Computed values

- a Ge dangling bond (backed by three Ge) with added H near the interface of SiO2 on Ge(001), 0.7 Å into the Ge from interface 1: r²SCAN (remark: one site in one model; shallow levels aren't counted; a lower structure may be missing) most stable charge state over the full Ge bandgap 0.00 e
- a Ge dangling bond (backed by three Ge) near the interface of nitrided GeO2 on Ge(001), 0.9 Å into the Ge from interface 1: r²SCAN (remark: one site in one model; shallow levels aren't counted) most stable charge state over the full Ge bandgap -1 e
- a Ge dangling bond (backed by two Ge and one O) with added F near the interface of Al2O3 on Ge(001), 0.8 Å into the Ge from interface 1, the upper (001) face of Ge against Al2O3: r²SCAN (remark: one site in one model; shallow levels aren't counted; a lower structure may be missing; the passivant also bonds to other atoms) most stable charge state over the full Ge bandgap 0.00 e
- oxygen vacancy (V_O) in the vicinity of the HfO2/Ge(001) interface, 5.8 Å deep in a-HfO2 on the lower Ge(001) face, interface 2, 4 Hf neighbours: HISS (remark: one site in one model; shallow levels aren't counted; includes a wider rearrangement of the stack; a lower structure may be missing) most stable charge state over the full Ge bandgap 2 e